{"formula": "BOF", "sg": "Pna21", "xc": "r²SCAN+D4", "volume [Å³ per atom]": 11.6}
{"formula": "Cr3SeCl7", "sg": "P3m1", "case": "double counting: following, kelvin: 600", "xc": "PBEsol+DMFT at 600 K, paramagnetic", "gap of the paramagnet by DMFT [eV]": 1.8, "paramagnet's largest lasting local moment along one axis by DMFT [μB]": 3.1, "largest instantaneous local moment along one axis by DMFT [μB]": 3.29}
{"formula": "Ir5Cu3", "sg": "P-6m2", "xc": "r2SCAN", "net moment [μB per atom]": 0.00}
{"formula": "monoclinic AlEu2S3Br", "sg": "No. 4", "xc": "r²SCAN+rVV10", "volume [Å³ per atom]": 25.1}
{"formula": "orthorhombic TaRb2F7", "sg": "No. 59", "xc": "HSE06", "calculated band gap [eV]": 7.92}
{"formula": "monoclinic ScNaP2Se6", "sg": "No. 13", "xc": "r2SCAN", "calculated least direct gap [eV]": 1.55}
{"formula": "cubic strontium manganese trioxide", "xc": "PBEsol+DMFT at 600 K", "magnetic ions' share of the states at the poorer edge of the gap by DMFT, taken as 0 if there is no gap or a wide band sets it [%]": 56, "mean lasting moment of the Mn atoms by DMFT [μB]": 2.9}
{"formula": "rhombohedral vanadium(III) oxide bromide", "sg": "No. 166", "xc": "r²SCAN+U", "energy of formation [eV per atom]": -1.82}
{"formula": "TlAlBr4", "sg": "Pnna", "xc": "r²SCAN+rVV10", "net moment [μB per atom]": 0.00}
{"formula": "tetragonal CrCs2H5", "sg": "No. 123", "xc": "r2SCAN", "energy of formation [eV per atom]": -0.23}
{"formula": "LiHo(CN2)2", "sg": "C2/c", "xc": "r²SCAN+rVV10", "energy of formation [eV per atom]": -0.86}
{"formula": "rhombohedral MnCs2Te3O12", "sg": "No. 166", "xc": "r2SCAN", "largest atomic moment [μB]": 2.47, "magnetisation [T]": 0.00, "lead of parallel spins over the best other order [meV per magnetic atom]": -1}
{"formula": "double perovskite MoNiBa2O6", "xc": "r2SCAN", "density [g/cm³]": 6.69, "energy above competing phases [meV/atom]": -35, "cohesive energy [eV/atom]": 5.66}
{"formula": "rhombohedral lutetium oxide chloride", "sg": "No. 166", "xc": "HSE06", "calculated band gap [eV]": 6.07}
{"formula": "orthorhombic iodine(I) bromide", "sg": "No. 63", "xc": "rev-vdW-DF2", "net moment [μB per atom]": 0.00}
{"formula": "monoclinic CdP8Te", "sg": "No. 3", "xc": "r²SCAN+rVV10", "bulk modulus [GPa]": 28}
{"formula": "monoclinic Ca2BCN", "sg": "No. 8", "xc": "DD-RSH-CAM", "calculated excess of the least direct gap over the band gap by DD-RSH-CAM [eV]": 0.64}
{"formula": "tetragonal Fe5TiSi2", "sg": "No. 141", "xc": "PBE", "volume [Å³ per atom]": 11.2}
{"formula": "monoclinic CrKRbCl4", "sg": "No. 4", "xc": "r²SCAN+rVV10", "density [g/cm³]": 2.67, "cohesive energy [eV/atom]": 3.47}
{"formula": "rhombohedral Sn4Sb3", "sg": "No. 166", "xc": "r2SCAN", "density [g/cm³]": 6.73, "cohesive energy [eV/atom]": 2.91, "states at Fermi level [per eV per atom]": 0.309}
{"formula": "rhombohedral Cr2Ni3S6", "sg": "No. 148", "xc": "r²SCAN+rVV10", "largest atomic moment [μB]": 2.61, "magnetisation [T]": 0.28, "lead of parallel spins over the best other order [meV per magnetic atom]": -90}
{"formula": "hexagonal SnZnCa", "sg": "No. 187", "xc": "r2SCAN", "shear modulus [GPa]": 31.7, "Young's modulus [GPa]": 77.4}
{"formula": "hexagonal InSrGe", "sg": "No. 194", "xc": "r2SCAN", "net moment [μB per atom]": 0.00}
{"formula": "Ca2Pd2Bi", "sg": "C2/c", "xc": "r2SCAN", "energy of formation [eV per atom]": -0.79}